Relaxed structures from a DFT study of S on As's site next to Zn on Ga's site in GaAs (F-43m)

They can include metastable forms and reference structures, such as a clean host or a free molecule. Learned potentials proposed many of the starting structures, and made any amorphous part.

A periodic cell (As127Ga127SZn), relaxed in HSE06:
256
Lattice="-11.3671 11.3671 11.3671 11.3671 -11.3671 11.3671 11.3671 11.3671 -11.3671" pbc="T T T"
Ga 11.375 8.517 -8.517
As 12.803 7.107 -7.108
As 9.957 9.967 -7.129
As 7.095 12.789 -7.097
Ga 5.686 5.686 -5.687
Ga 11.363 5.686 -5.686
Ga 8.539 8.526 -5.7
As 7.106 4.265 -4.265
As 12.789 4.267 -4.267
As 4.265 7.107 -4.266
As 9.948 7.108 -4.265
As 7.114 9.947 -4.274
As 4.259 12.789 -4.259
Ga 5.681 2.846 -2.846
Ga 11.366 2.843 -2.844
Ga 17.06 2.834 -2.835
Ga 8.525 5.685 -2.844
Ga 14.21 5.68 -2.837
Ga 5.69 8.526 -2.849
Ga 11.367 8.524 -2.838
Ga 2.841 11.366 -2.841
Ga 8.526 11.367 -2.844
Ga 5.682 14.21 -2.842
Ga 2.841 17.067 -2.828
As 1.426 1.401 -1.401
As 7.102 1.422 -1.423
As 12.789 1.423 -1.423
As 18.485 1.417 -1.417
As 4.27 4.272 -1.423
As 9.945 4.263 -1.422
As 15.633 4.26 -1.421
As 1.42 7.102 -1.422
As 7.109 7.108 -1.422
As 12.788 7.103 -1.419
As 4.266 9.945 -1.425
As 9.946 9.948 -1.42
As 1.419 12.787 -1.421
As 7.104 12.788 -1.422
As 4.259 15.632 -1.419
Zn 0.005 -0.006 0.005
Ga 5.687 -0.001 0.001
Ga 11.369 0.001 -0.002
Ga 17.057 0.002 -0.002
Ga 2.826 2.846 -0.035
Ga 8.523 2.841 0
Ga 14.211 2.842 0.001
Ga 5.686 5.688 -0.003
Ga 11.366 5.683 0.002
Ga 2.842 8.523 -0.004
Ga 8.526 8.526 0.001
Ga 5.684 11.365 -0.002
Ga 2.843 14.204 0
Ga 0.001 17.047 0.001
As 7.108 -1.421 1.42
As 12.79 -1.42 1.419
As 18.478 -1.418 1.418
As -1.401 1.401 1.426
As 4.238 1.409 1.4
As 9.947 1.421 1.419
As 15.632 1.422 1.42
As 1.418 4.256 1.418
As 7.093 4.253 1.42
As 12.788 4.263 1.421
As -1.422 7.102 1.42
As 4.261 7.104 1.42
As 9.942 7.101 1.422
As 1.419 9.944 1.419
As 7.104 9.946 1.421
As -1.421 12.787 1.419
As 4.264 12.786 1.421
As 1.421 15.625 1.42
S 1.461 -1.462 1.461
Ga 5.698 -2.844 2.844
Ga 11.37 -2.841 2.841
Ga 17.054 -2.834 2.833
Ga 2.849 -0.01 2.849
Ga 8.529 0 2.843
Ga 14.211 0.004 2.842
Ga 19.888 0.034 2.826
Ga -0.035 2.846 2.826
Ga 5.667 2.827 2.841
Ga 11.368 2.84 2.84
Ga 17.051 2.846 2.842
Ga 2.834 5.68 2.834
Ga 8.518 5.677 2.841
Ga 14.208 5.686 2.843
Ga -0.004 8.523 2.842
Ga 5.681 8.524 2.84
Ga 11.363 8.525 2.844
Ga -2.841 11.366 2.84
Ga 2.841 11.364 2.841
Ga 8.525 11.366 2.844
Ga 0 14.204 2.842
Ga 5.687 14.204 2.843
Ga 2.844 17.035 2.844
Ga -2.828 17.067 2.841
As 1.4 1.409 4.238
As 7.109 -4.267 4.266
As 12.788 -4.263 4.263
As 18.474 -4.257 4.257
As 4.259 -1.436 4.259
As 9.948 -1.421 4.263
As 15.63 -1.42 4.261
As 7.102 1.418 4.259
As 12.789 1.425 4.266
As -1.423 4.272 4.27
As 4.257 4.26 4.257
As 9.945 4.258 4.259
As 15.628 4.266 4.265
As -4.266 7.107 4.265
As 1.42 7.104 4.261
As 7.101 7.102 4.26
As 12.787 7.106 4.263
As -1.425 9.945 4.266
As 4.263 9.946 4.263
As 9.945 9.946 4.265
As -4.259 12.789 4.259
As 1.421 12.786 4.263
As 7.107 12.787 4.266
As -1.419 15.632 4.259
As 4.266 15.625 4.266
Ga 5.688 -5.688 5.688
Ga 11.37 -5.686 5.686
Ga 2.844 -2.844 5.698
Ga 8.53 -2.843 5.687
Ga 14.21 -2.841 5.681
Ga 0.001 -0.001 5.687
Ga 5.681 0.004 5.681
Ga 11.369 0.001 5.684
Ga 17.046 0.002 5.686
Ga -2.846 2.845 5.681
Ga 2.841 2.827 5.667
Ga 8.523 2.841 5.682
Ga 14.208 2.849 5.69
Ga -5.687 5.686 5.686
Ga -0.003 5.688 5.685
Ga 5.68 5.68 5.68
Ga 11.364 5.681 5.679
Ga -2.849 8.526 5.69
Ga 2.841 8.524 5.681
Ga 8.521 8.524 5.683
Ga -0.002 11.365 5.684
Ga 5.686 11.364 5.686
Ga -2.842 14.21 5.682
Ga 2.843 14.204 5.687
As 7.108 -7.108 7.108
As 12.786 -7.108 7.107
As 4.266 -4.267 7.109
As 9.947 -4.267 7.107
As 1.42 -1.421 7.108
As 7.1 -1.422 7.1
As 12.788 -1.422 7.104
As -1.423 1.422 7.102
As 4.259 1.419 7.102
As 9.945 1.422 7.104
As -4.265 4.265 7.106
As 1.42 4.253 7.093
As 7.102 4.26 7.102
As 12.787 4.274 7.114
As -1.422 7.108 7.108
As 4.26 7.102 7.101
As 9.944 7.096 7.095
As -4.274 9.947 7.114
As 1.421 9.946 7.104
As 7.107 9.947 7.107
As -7.097 12.789 7.095
As -1.422 12.788 7.103
As 4.266 12.787 7.107
Ga 11.391 -8.546 8.546
Ga 8.533 -5.694 8.533
Ga 14.21 -5.684 8.521
Ga 5.687 -2.843 8.53
Ga 11.368 -2.844 8.525
Ga 2.843 0 8.529
Ga 8.523 0.001 8.523
Ga 0 2.841 8.523
Ga 5.682 2.841 8.523
Ga 11.367 2.844 8.526
Ga -2.844 5.685 8.525
Ga 2.841 5.677 8.518
Ga 8.521 5.686 8.521
Ga -5.7 8.526 8.539
Ga 0.001 8.526 8.526
Ga 5.684 8.524 8.521
Ga 11.332 8.54 8.52
Ga 8.546 11.343 8.546
Ga -2.844 11.367 8.526
Ga 2.844 11.366 8.525
As 9.95 -7.118 9.95
As 7.107 -4.267 9.946
As 4.264 -1.421 9.948
As 9.944 -1.422 9.944
As 1.419 1.421 9.947
As 7.104 1.422 9.945
As -1.422 4.263 9.945
As 4.259 4.258 9.945
As 9.945 4.265 9.944
As -4.265 7.108 9.948
As 1.422 7.101 9.942
As 7.095 7.096 9.944
As -1.42 9.948 9.946
As 4.265 9.946 9.945
As 12.767 7.128 9.957
As 9.966 9.941 9.966
As -7.129 9.967 9.957
Ga 8.52 8.54 11.332
Ga 8.546 -8.546 11.391
Ga 5.686 -5.686 11.37
Ga 11.365 -5.69 11.365
Ga 2.841 -2.841 11.37
Ga 8.525 -2.844 11.368
Ga -0.001 0.001 11.369
Ga 5.684 0.001 11.369
Ga 11.366 -0.002 11.366
Ga -2.844 2.843 11.366
Ga 2.84 2.84 11.368
Ga 8.526 2.844 11.367
Ga -5.686 5.686 11.363
Ga 0.002 5.683 11.365
Ga 5.679 5.681 11.364
Ga -8.517 8.517 11.375
Ga -2.838 8.524 11.367
Ga 2.844 8.525 11.363
As 7.108 -7.108 12.786
As 4.263 -4.263 12.788
As 1.419 -1.42 12.79
As 7.104 -1.422 12.788
As -1.423 1.423 12.789
As 4.266 1.425 12.789
As -4.267 4.267 12.789
As 1.421 4.263 12.788
As 7.114 4.274 12.787
As -7.107 7.107 12.803
As -1.419 7.103 12.788
As 4.263 7.106 12.787
As 9.957 7.128 12.767
Ga 8.521 -5.684 14.21
Ga 5.681 -2.841 14.21
Ga 2.842 0.004 14.211
Ga 0.001 2.842 14.211
Ga 5.69 2.849 14.208
Ga -2.837 5.68 14.21
Ga 2.843 5.686 14.208
As 4.261 -1.42 15.63
As 1.42 1.422 15.632
As -1.421 4.26 15.633
As 4.265 4.266 15.627
Ga 5.686 0.002 17.046
Ga 2.834 -2.834 17.054
Ga -0.002 0.002 17.057
Ga -2.834 2.834 17.06
Ga 2.843 2.846 17.051
As 4.257 -4.257 18.474
As 1.418 -1.418 18.478
As -1.417 1.417 18.485
Ga 2.826 0.034 19.887

A periodic cell (As127Ga127SZn), relaxed in DD-r2SCAN (8.6% exact exchange):
256
Lattice="-11.3151 11.3151 11.3151 11.3151 -11.3151 11.3151 11.3151 11.3151 -11.3151" pbc="T T T"
Ga 11.322 8.479 -8.479
As 12.744 7.076 -7.075
As 9.911 9.921 -7.095
As 7.063 12.731 -7.064
Ga 5.66 5.66 -5.66
Ga 11.311 5.66 -5.66
Ga 8.5 8.487 -5.674
As 7.081 9.902 -4.254
As 7.073 4.245 -4.245
As 12.73 4.247 -4.247
As 4.245 7.074 -4.246
As 9.902 7.076 -4.245
As 4.239 12.731 -4.239
Ga 5.654 2.832 -2.832
Ga 11.314 2.831 -2.83
Ga 16.982 2.821 -2.821
Ga 8.486 5.659 -2.83
Ga 14.145 5.654 -2.824
Ga 5.664 8.486 -2.836
Ga 11.315 8.485 -2.824
Ga 2.827 11.314 -2.827
Ga 8.487 11.315 -2.831
Ga 5.656 14.145 -2.828
Ga 2.828 16.989 -2.815
As 1.417 1.392 -1.392
As 7.069 1.416 -1.416
As 12.73 1.417 -1.416
As 18.4 1.41 -1.41
As 9.899 4.244 -1.415
As 15.562 4.24 -1.414
As 4.25 4.252 -1.416
As 1.414 7.07 -1.415
As 7.075 7.075 -1.415
As 12.729 7.071 -1.412
As 4.246 9.899 -1.418
As 9.9 9.902 -1.413
As 1.412 12.729 -1.414
As 7.071 12.73 -1.415
As 4.239 15.56 -1.412
Zn 0.003 -0.004 0.004
Ga 5.661 -0.001 0.001
Ga 11.317 0.001 -0.001
Ga 16.978 0.002 -0.002
Ga 2.812 2.832 -0.033
Ga 8.484 2.828 0
Ga 14.145 2.829 0.001
Ga 5.659 5.662 -0.002
Ga 11.313 5.657 0.002
Ga 2.828 8.484 -0.003
Ga 8.487 8.487 0.001
Ga 5.658 11.313 -0.001
Ga 2.829 14.139 0.001
Ga 0.001 16.969 0.001
S 1.449 -1.45 1.45
As 7.075 -1.414 1.414
As 12.731 -1.413 1.413
As 18.393 -1.412 1.412
As -1.393 1.392 1.418
As 4.219 1.403 1.394
As 9.901 1.414 1.413
As 15.56 1.415 1.414
As 1.411 4.237 1.412
As 7.06 4.233 1.414
As 12.73 4.243 1.415
As -1.416 7.07 1.414
As 4.241 7.071 1.414
As 9.896 7.068 1.416
As 1.413 9.899 1.413
As 7.071 9.9 1.415
As -1.415 12.729 1.413
As 4.244 12.727 1.415
As 1.414 15.554 1.414
Ga 5.672 -2.831 2.831
Ga 11.318 -2.828 2.829
Ga 16.975 -2.821 2.821
Ga 2.835 -0.007 2.836
Ga 8.49 0 2.83
Ga 14.145 0.004 2.829
Ga 19.797 0.034 2.813
Ga -0.034 2.832 2.813
Ga 5.641 2.815 2.828
Ga 11.316 2.828 2.828
Ga 16.973 2.833 2.83
Ga 2.82 5.654 2.821
Ga 8.478 5.651 2.829
Ga 14.142 5.66 2.83
Ga -0.004 8.484 2.829
Ga 5.655 8.485 2.828
Ga 11.311 8.486 2.831
Ga -2.828 11.314 2.828
Ga 2.828 11.312 2.829
Ga 8.486 11.314 2.831
Ga 0 14.139 2.83
Ga 5.66 14.139 2.83
Ga -2.816 16.989 2.828
Ga 2.83 16.958 2.831
As 7.076 -4.247 4.247
As 12.729 -4.244 4.244
As 18.389 -4.238 4.238
As 4.239 -1.429 4.24
As 9.902 -1.415 4.245
As 15.558 -1.413 4.242
As 1.393 1.403 4.22
As 7.069 1.412 4.24
As 12.73 1.418 4.247
As 4.237 4.241 4.238
As 9.899 4.239 4.24
As 15.556 4.246 4.246
As -4.247 7.074 4.246
As 1.413 7.071 4.242
As 7.068 7.07 4.241
As 12.728 7.073 4.244
As -1.419 9.899 4.247
As 4.243 9.901 4.244
As 9.899 9.901 4.246
As -4.24 12.731 4.24
As 1.414 12.727 4.245
As 7.074 12.729 4.247
As -1.413 15.56 4.24
As 4.246 15.554 4.247
As -1.416 4.252 4.251
Ga 2.828 2.815 5.641
Ga 5.662 -5.662 5.662
Ga 11.318 -5.661 5.661
Ga 2.83 -2.831 5.672
Ga 8.49 -2.83 5.661
Ga 14.144 -2.828 5.655
Ga 0.001 -0.001 5.662
Ga 5.654 0.004 5.655
Ga 11.317 0.001 5.659
Ga 16.968 0.003 5.66
Ga -2.833 2.832 5.655
Ga 8.484 2.828 5.657
Ga 14.143 2.836 5.665
Ga -5.661 5.66 5.661
Ga -0.003 5.662 5.66
Ga 5.654 5.655 5.655
Ga 11.312 5.656 5.654
Ga -2.837 8.487 5.665
Ga 2.827 8.485 5.655
Ga 8.482 8.485 5.658
Ga -0.002 11.313 5.659
Ga 5.66 11.312 5.661
Ga -2.829 14.145 5.657
Ga 2.83 14.139 5.661
As 7.075 -7.076 7.076
As 12.727 -7.076 7.076
As 4.246 -4.247 7.076
As 9.901 -4.247 7.075
As 1.414 -1.414 7.076
As 7.067 -1.415 7.068
As 12.729 -1.415 7.072
As -1.416 1.416 7.069
As 4.239 1.412 7.07
As 9.9 1.415 7.072
As -4.246 4.245 7.074
As 1.413 4.233 7.061
As 7.069 4.241 7.07
As 12.728 4.254 7.082
As -1.416 7.075 7.076
As 4.241 7.07 7.069
As 9.899 7.064 7.064
As -4.255 9.902 7.082
As 1.415 9.9 7.072
As 7.075 9.902 7.076
As -7.065 12.731 7.064
As -1.416 12.73 7.072
As 4.246 12.729 7.075
Ga 11.338 -8.508 8.508
Ga 8.493 -5.668 8.494
Ga 14.144 -5.658 8.483
Ga 5.66 -2.83 8.491
Ga 11.315 -2.831 8.486
Ga 2.829 0 8.491
Ga 8.484 0.001 8.485
Ga -0.001 2.828 8.485
Ga 5.656 2.828 8.485
Ga 11.314 2.831 8.487
Ga -2.831 5.659 8.487
Ga 2.828 5.651 8.479
Ga 8.482 5.66 8.483
Ga -5.674 8.487 8.5
Ga 0.001 8.487 8.488
Ga 5.657 8.485 8.483
Ga 11.281 8.502 8.483
Ga -2.831 11.315 8.487
Ga 2.83 11.314 8.486
Ga 8.507 11.292 8.508
As 9.904 -7.085 9.905
As 7.074 -4.247 9.901
As 4.244 -1.415 9.903
As 9.898 -1.416 9.899
As 1.412 1.414 9.902
As 7.071 1.415 9.9
As -1.415 4.244 9.9
As 4.239 4.239 9.9
As 9.899 4.246 9.9
As -4.246 7.076 9.903
As 1.415 7.068 9.897
As 7.063 7.065 9.9
As 12.708 7.096 9.912
As -7.096 9.921 9.912
As -1.414 9.902 9.901
As 4.245 9.901 9.9
As 9.922 9.897 9.923
Ga 8.507 -8.508 11.339
Ga 5.66 -5.661 11.319
Ga 11.313 -5.664 11.314
Ga 2.828 -2.828 11.319
Ga 8.486 -2.831 11.316
Ga -0.002 0.001 11.317
Ga 5.658 0.001 11.318
Ga 11.313 -0.002 11.314
Ga -2.831 2.831 11.314
Ga 2.827 2.828 11.316
Ga 8.487 2.831 11.315
Ga -5.661 5.66 11.311
Ga 0.002 5.657 11.314
Ga 5.653 5.656 11.313
Ga -8.48 8.479 11.323
Ga -2.825 8.485 11.316
Ga 2.83 8.486 11.312
Ga 8.482 8.502 11.282
As 7.075 -7.076 12.728
As 4.243 -4.244 12.73
As 1.413 -1.413 12.732
As 7.071 -1.415 12.73
As -1.417 1.417 12.731
As 4.246 1.418 12.731
As -4.248 4.247 12.731
As 1.414 4.243 12.73
As 7.081 4.254 12.729
As -7.076 7.076 12.745
As -1.413 7.071 12.73
As 4.243 7.073 12.729
As 9.911 7.096 12.709
Ga 8.482 -5.658 14.145
Ga 5.655 -2.828 14.145
Ga 2.828 0.004 14.146
Ga 0 2.829 14.146
Ga 5.664 2.836 14.144
Ga -2.825 5.654 14.145
Ga 2.829 5.66 14.143
As 4.241 -1.413 15.559
As 1.414 1.415 15.561
As -1.414 4.24 15.562
As 4.245 4.246 15.557
Ga 2.82 -2.821 16.976
Ga -0.002 0.002 16.979
Ga 5.659 0.003 16.969
Ga -2.822 2.821 16.983
Ga 2.829 2.833 16.973
As 4.237 -4.238 18.39
As 1.411 -1.412 18.394
As -1.411 1.41 18.401
Ga 2.812 0.034 19.798

A periodic cell (As127Ga127SZn), relaxed in r2SCAN:
256
Lattice="-11.3357 11.3357 11.3357 11.3357 -11.3357 11.3357 11.3357 11.3357 -11.3357" pbc="T T T"
Ga 11.343 8.495 -8.495
As 12.767 7.089 -7.089
As 9.929 9.939 -7.108
As 7.076 12.754 -7.078
Ga 5.67 5.671 -5.67
Ga 11.331 5.671 -5.671
Ga 8.515 8.502 -5.684
As 7.086 4.253 -4.253
As 12.753 4.255 -4.255
As 4.252 7.087 -4.254
As 9.92 7.088 -4.253
As 7.094 9.92 -4.262
As 4.247 12.754 -4.247
Ga 5.664 2.837 -2.837
Ga 11.334 2.836 -2.836
Ga 17.013 2.826 -2.826
Ga 8.501 5.669 -2.835
Ga 14.17 5.665 -2.829
Ga 5.674 8.502 -2.841
Ga 11.335 8.501 -2.829
Ga 2.832 11.335 -2.833
Ga 8.502 11.336 -2.836
Ga 5.666 14.171 -2.833
Ga 2.833 17.02 -2.82
As 1.418 1.392 -1.392
As 7.081 1.418 -1.418
As 12.753 1.419 -1.419
As 18.434 1.413 -1.413
As 15.59 4.248 -1.416
As 4.257 4.259 -1.418
As 9.917 4.252 -1.417
As 1.416 7.083 -1.418
As 7.088 7.088 -1.418
As 12.753 7.084 -1.414
As 4.254 9.917 -1.421
As 9.918 9.92 -1.416
As 1.415 12.752 -1.417
As 7.084 12.753 -1.418
As 4.247 15.589 -1.415
Zn 0.004 -0.005 0.005
Ga 5.671 -0.001 0.001
Ga 11.337 0.001 -0.001
Ga 17.009 0.002 -0.001
Ga 2.817 2.837 -0.034
Ga 8.499 2.833 0
Ga 14.171 2.834 0.001
Ga 5.669 5.672 -0.002
Ga 11.334 5.667 0.002
Ga 2.834 8.5 -0.004
Ga 8.502 8.503 0.001
Ga 5.668 11.333 -0.001
Ga 2.834 14.165 0.001
Ga 0.001 17 0.001
S 1.448 -1.449 1.449
As 7.088 -1.417 1.417
As 12.754 -1.416 1.416
As 18.426 -1.414 1.414
As -1.393 1.392 1.419
As 4.226 1.406 1.396
As 9.919 1.417 1.416
As 15.588 1.418 1.417
As 1.414 4.244 1.414
As 7.073 4.241 1.416
As 12.753 4.251 1.417
As -1.418 7.082 1.417
As 4.249 7.084 1.416
As 9.914 7.081 1.419
As 1.415 9.917 1.416
As 7.084 9.918 1.418
As -1.417 12.752 1.416
As 4.251 12.75 1.418
As 1.416 15.582 1.417
Ga 5.682 -2.836 2.836
Ga 11.338 -2.834 2.834
Ga 17.006 -2.826 2.826
Ga 2.84 -0.008 2.841
Ga 8.506 0 2.835
Ga 14.171 0.004 2.834
Ga 19.834 0.034 2.818
Ga -0.034 2.837 2.818
Ga 5.651 2.82 2.834
Ga 11.336 2.833 2.833
Ga 17.004 2.838 2.835
Ga 2.825 5.664 2.826
Ga 8.494 5.661 2.834
Ga 14.168 5.67 2.835
Ga -0.004 8.5 2.834
Ga 5.665 8.501 2.833
Ga 11.331 8.501 2.836
Ga -2.833 11.335 2.833
Ga 2.833 11.332 2.834
Ga 8.501 11.335 2.836
Ga 0 14.165 2.835
Ga 5.67 14.165 2.836
Ga -2.821 17.02 2.834
Ga 2.836 16.989 2.836
As 18.422 -4.245 4.246
As 4.246 -1.432 4.247
As 15.587 -1.416 4.25
As 1.396 1.406 4.227
As 7.082 1.415 4.247
As 4.245 4.249 4.246
As 9.917 4.247 4.248
As 1.415 7.084 4.25
As 7.081 7.083 4.249
As -4.247 12.754 4.248
As -1.415 15.589 4.247
As 7.089 -4.255 4.255
As 12.752 -4.252 4.252
As 9.92 -1.417 4.252
As 12.754 1.421 4.255
As -1.419 4.259 4.258
As 15.584 4.254 4.253
As -4.254 7.087 4.253
As 12.751 7.086 4.252
As -1.422 9.917 4.255
As 4.251 9.919 4.252
As 9.917 9.919 4.253
As 1.417 12.75 4.252
As 7.087 12.752 4.255
As 4.254 15.582 4.255
Ga 5.672 -5.673 5.673
Ga 11.338 -5.672 5.672
Ga 2.836 -2.836 5.683
Ga 8.506 -2.835 5.671
Ga 14.17 -2.833 5.666
Ga 0.001 -0.001 5.672
Ga 5.664 0.004 5.665
Ga 11.337 0.001 5.669
Ga 16.999 0.003 5.67
Ga -2.838 2.837 5.665
Ga 2.833 2.82 5.652
Ga 8.5 2.834 5.667
Ga 14.169 2.841 5.675
Ga -5.671 5.671 5.671
Ga -0.003 5.672 5.67
Ga 5.665 5.665 5.665
Ga 11.332 5.666 5.664
Ga -2.842 8.502 5.675
Ga 2.832 8.501 5.666
Ga 8.497 8.501 5.669
Ga -0.002 11.333 5.669
Ga 5.671 11.332 5.672
Ga -2.834 14.171 5.667
Ga 2.835 14.165 5.671
As 7.088 -7.089 7.089
As 12.75 -7.089 7.09
As 4.254 -4.255 7.09
As 9.919 -4.255 7.088
As 1.416 -1.417 7.089
As 7.08 -1.418 7.081
As 12.752 -1.418 7.085
As -1.419 1.418 7.082
As 4.247 1.415 7.083
As 9.918 1.418 7.084
As 1.415 4.241 7.074
As 7.082 4.249 7.083
As -4.254 4.253 7.087
As 12.751 4.262 7.095
As -1.419 7.088 7.089
As 4.248 7.083 7.082
As 9.917 7.078 7.077
As -4.263 9.92 7.095
As 1.417 9.918 7.085
As 7.089 9.92 7.09
As -7.078 12.754 7.077
As -1.419 12.753 7.084
As 4.254 12.752 7.088
Ga 11.359 -8.524 8.525
Ga 8.509 -5.678 8.509
Ga 14.17 -5.669 8.498
Ga 5.67 -2.835 8.507
Ga 11.336 -2.836 8.502
Ga 2.834 0 8.506
Ga 8.499 0.001 8.5
Ga -0.001 2.833 8.5
Ga 5.666 2.834 8.5
Ga 11.335 2.836 8.503
Ga -2.836 5.669 8.502
Ga 2.833 5.661 8.495
Ga 8.498 5.671 8.498
Ga -5.685 8.502 8.516
Ga 0 8.503 8.503
Ga 5.668 8.501 8.498
Ga 11.301 8.518 8.499
Ga -2.837 11.336 8.503
Ga 2.835 11.335 8.502
Ga 8.524 11.312 8.525
As 9.922 -7.098 9.923
As 7.087 -4.255 9.92
As 4.251 -1.418 9.921
As 9.916 -1.418 9.917
As 1.415 1.417 9.92
As 7.084 1.418 9.919
As 4.247 4.247 9.918
As -1.418 4.252 9.918
As 9.917 4.254 9.917
As -4.254 7.088 9.921
As 1.418 7.081 9.915
As 7.076 7.078 9.918
As 12.731 7.109 9.93
As -7.109 9.939 9.93
As -1.417 9.92 9.919
As 4.253 9.919 9.918
As 9.943 9.917 9.944
Ga 5.671 -5.672 11.339
Ga 11.333 -5.674 11.334
Ga 2.833 -2.834 11.339
Ga 8.501 -2.836 11.337
Ga -0.002 0.001 11.338
Ga 5.668 0.001 11.338
Ga 11.334 -0.002 11.335
Ga -2.836 2.836 11.335
Ga 2.832 2.833 11.337
Ga 8.502 2.836 11.336
Ga -5.671 5.671 11.332
Ga 0.002 5.667 11.335
Ga 5.663 5.666 11.333
Ga -8.496 8.495 11.343
Ga -2.83 8.501 11.336
Ga 2.835 8.501 11.332
Ga 8.498 8.518 11.302
Ga 8.524 -8.525 11.359
As 9.929 7.109 12.732
As 7.089 -7.09 12.751
As 4.251 -4.252 12.753
As 1.415 -1.416 12.755
As 7.084 -1.418 12.753
As -1.42 1.419 12.754
As 4.254 1.421 12.754
As -4.256 4.255 12.754
As 1.417 4.251 12.754
As 7.094 4.262 12.752
As -7.089 7.089 12.768
As -1.415 7.084 12.753
As 4.251 7.086 12.752
Ga 8.497 -5.669 14.171
Ga 5.665 -2.833 14.171
Ga 2.834 0.004 14.172
Ga 0 2.834 14.172
Ga 5.674 2.841 14.17
Ga -2.83 5.665 14.171
Ga 2.835 5.67 14.169
As 4.249 -1.416 15.587
As 1.416 1.418 15.589
As -1.417 4.248 15.591
As 4.252 4.254 15.585
Ga 2.825 -2.826 17.007
Ga -0.002 0.002 17.01
Ga 5.669 0.003 17
Ga -2.827 2.826 17.014
Ga 2.834 2.838 17.004
As 4.245 -4.246 18.423
As 1.414 -1.414 18.427
As -1.413 1.413 18.434
Ga 2.817 0.034 19.835
